DFT results

Formula & Space group & Method & Remark & Result \\
\hline
B6NP5 & Pmm2 & GGA-PBEsol & - & volume 11 Å³ per atom \\
C20H18N4 & P-1 & HSE06+D3(BJ) & doubtful: the cell isn't fully relaxed & formation energy 0.0 eV per atom \\
ScAl$_3$BN$_5$ & Cm & HSE & - & mean distance from the Sc site to its 4 nearest neighbours 2.063 Å \\
Pb$_2$ScBiO$_6$ & Fm$\bar{3}$m & SevenNet-0 (machine-learned potential) & - & lowest optical phonon at the zone centre (negative if imaginary) -190.8 cm⁻¹ \\